r2SCAN run on hexagonal H3NdO3 finished: hole mass (in the ab plane) = 2.4 m_e, hole mass (along c) = 0.72 m_e